DFT results

At the DFT (LDA) level, a parallel bilayer of WS2 in AbA AbA stacking (at +4% biaxial strain, sites lettered from the bottom, anions in capitals) (remark: not checked against measurements) shows a total energy minus that of the AbA BcB stacking sequence of 74.73 meV per unit cell and an interlayer spacing d (between the facing atomic planes) of 3.664 angstrom.